Sr2Pt4Ga3Ge (P-4m2) by DFT-r2SCAN → states at the Fermi level per eV per atom of its element (Sr 4d) 0.38, states at the Fermi level per eV per atom of its element (Pt 5d) 0.33, states at the Fermi level per eV per atom of its element (Ga 4s) 0.081, states at the Fermi level per eV per atom of its element (Ga 4p) 0.39, states at the Fermi level per eV per atom of its element (Ge 4s) 0.032, states at the Fermi level per eV per atom of its element (Ge 4p) 0.58
Ti2Pd3Au (P4mm) by DFT-r2SCAN → states at the Fermi level per eV per atom of its element (Ti 3d) 0.56, states at the Fermi level per eV per atom of its element (Pd 4d) 0.094, states at the Fermi level per eV per atom of its element (Au 5d) 0.036
Pd7InP2 (I4/mmm) by DFT-r2SCAN → states at the Fermi level per eV per atom of its element (Pd 4d) 0.30, states at the Fermi level per eV per atom of its element (In 5s) 0.097, states at the Fermi level per eV per atom of its element (In 5p) 0.17, states at the Fermi level per eV per atom of its element (P 3p) 0.54
Hf5ZnIn3 (P63/mcm) by DFT-r2SCAN → states at the Fermi level per eV per atom of its element (Hf 5d) 0.89, states at the Fermi level per eV per atom of its element (Zn 3d) 0.013, states at the Fermi level per eV per atom of its element (In 5s) 0.013, states at the Fermi level per eV per atom of its element (In 5p) 0.18
Pd3CuZn2 (P4/mmm) by DFT-r2SCAN → states at the Fermi level per eV per atom of its element (Pd 4d) 0.15, states at the Fermi level per eV per atom of its element (Cu 3d) 0.11, states at the Fermi level per eV per atom of its element (Zn 3d) 0.006
BaAg3Al2 (Cmcm) by DFT-r2SCAN → states at the Fermi level per eV per atom of its element (Ba 5d) 0.88, states at the Fermi level per eV per atom of its element (Ag 4d) 0.057, states at the Fermi level per eV per atom of its element (Al 3p) 0.48
Ti2Au8Zn (C2/m) by DFT-r2SCAN → states at the Fermi level per eV per atom of its element (Ti 3d) 1.39, states at the Fermi level per eV per atom of its element (Au 5d) 0.085, states at the Fermi level per eV per atom of its element (Zn 3d) 0.006
Zr4IrN2 (Cmcm) by DFT-r2SCAN → states at the Fermi level per eV per atom of its element (Zr 4d) 0.47, states at the Fermi level per eV per atom of its element (Ir 5d) 0.52, states at the Fermi level per eV per atom of its element (N 2p) 0.072
LaNiPdGa2 (P4/nmm) by DFT-r2SCAN → states at the Fermi level per eV per atom of its element (La 5d) 0.98, states at the Fermi level per eV per atom of its element (La 4f) 0.11, states at the Fermi level per eV per atom of its element (Ni 3d) 0.57, states at the Fermi level per eV per atom of its element (Pd 4d) 0.52, states at the Fermi level per eV per atom of its element (Ga 4s) 0.059, states at the Fermi level per eV per atom of its element (Ga 4p) 0.77
ScPdGe (Pnma) by DFT-r2SCAN → states at the Fermi level per eV per atom of its element (Sc 3d) 0.72, states at the Fermi level per eV per atom of its element (Pd 4d) 0.33, states at the Fermi level per eV per atom of its element (Ge 4s) 0.019, states at the Fermi level per eV per atom of its element (Ge 4p) 0.49
BaIr2GaSi (P4/nmm) by DFT-r2SCAN → states at the Fermi level per eV per atom of its element (Ba 5d) 0.31, states at the Fermi level per eV per atom of its element (Ir 5d) 0.31, states at the Fermi level per eV per atom of its element (Ga 4s) 0.079, states at the Fermi level per eV per atom of its element (Ga 4p) 0.20, states at the Fermi level per eV per atom of its element (Si 3p) 0.19
Y2CuGe4 (Amm2) by DFT-r2SCAN → states at the Fermi level per eV per atom of its element (Y 4d) 0.40, states at the Fermi level per eV per atom of its element (Cu 3d) 0.11, states at the Fermi level per eV per atom of its element (Ge 4s) 0.027, states at the Fermi level per eV per atom of its element (Ge 4p) 0.20
BaIrB (Cmce) by DFT-r2SCAN → states at the Fermi level per eV per atom of its element (Ba 5d) 0.42, states at the Fermi level per eV per atom of its element (Ir 5d) 0.19, states at the Fermi level per eV per atom of its element (B 2p) 0.27
ZrNi2 (Fd-3m) by DFT-r2SCAN → states at the Fermi level per eV per atom of its element (Zr 4d) 1.11, states at the Fermi level per eV per atom of its element (Ni 3d) 0.66
Sc2NiGa5 (I4/mmm) by DFT-r2SCAN → states at the Fermi level per eV per atom of its element (Sc 3d) 0.54, states at the Fermi level per eV per atom of its element (Ni 3d) 0.59, states at the Fermi level per eV per atom of its element (Ga 4s) 0.044, states at the Fermi level per eV per atom of its element (Ga 4p) 0.16
MgIr5Ga4 (P4/mmm) by DFT-r2SCAN → states at the Fermi level per eV per atom of its element (Ir 5d) 0.19, states at the Fermi level per eV per atom of its element (Ga 4s) 0.043, states at the Fermi level per eV per atom of its element (Ga 4p) 0.056
Nb2Mn3Pt (R-3m) by DFT-r2SCAN → states at the Fermi level per eV per atom of its element (Nb 4d) 1.37, states at the Fermi level per eV per atom of its element (Mn 3d) 0.60, states at the Fermi level per eV per atom of its element (Pt 5d) 0.31
La2Sc3Rh2 (C2/m) by DFT-r2SCAN → states at the Fermi level per eV per atom of its element (La 5d) 1.30, states at the Fermi level per eV per atom of its element (La 4f) 0.12, states at the Fermi level per eV per atom of its element (Sc 3d) 0.85, states at the Fermi level per eV per atom of its element (Rh 4d) 0.19
La6CoIrPt2 (R3) by DFT-r2SCAN → states at the Fermi level per eV per atom of its element (La 5d) 0.71, states at the Fermi level per eV per atom of its element (La 4f) 0.072, states at the Fermi level per eV per atom of its element (Co 3d) 0.31, states at the Fermi level per eV per atom of its element (Ir 5d) 0.14, states at the Fermi level per eV per atom of its element (Pt 5d) 0.073
Y2Au (Pnma) by DFT-r2SCAN → states at the Fermi level per eV per atom of its element (Y 4d) 0.95, states at the Fermi level per eV per atom of its element (Au 5d) 0.072
Y2CoP (P21/m) by DFT-r2SCAN → states at the Fermi level per eV per atom of its element (Y 4d) 0.42, states at the Fermi level per eV per atom of its element (Co 3d) 0.26, states at the Fermi level per eV per atom of its element (P 3p) 0.064
Ba3SrCa3 (P6/mmm) by DFT-r2SCAN → states at the Fermi level per eV per atom of its element (Ba 5d) 0.82, states at the Fermi level per eV per atom of its element (Sr 4d) 0.56, states at the Fermi level per eV per atom of its element (Ca 3d) 0.50
RuAl3 (Cmcm) by DFT-r2SCAN → states at the Fermi level per eV per atom of its element (Ru 4d) 0.52, states at the Fermi level per eV per atom of its element (Al 3p) 0.24
Mg4In4Sn (I4/mmm) by DFT-r2SCAN → states at the Fermi level per eV per atom of its element (In 5s) 0.14, states at the Fermi level per eV per atom of its element (In 5p) 0.35, states at the Fermi level per eV per atom of its element (Sn 5s) 0.061, states at the Fermi level per eV per atom of its element (Sn 5p) 0.37